rev-vdW-DF2 predicts that Ga7AlSe5S3 (P3m1, #156) (at 1 GPa) has an average volume per atom of 23.0 Å³ per atom.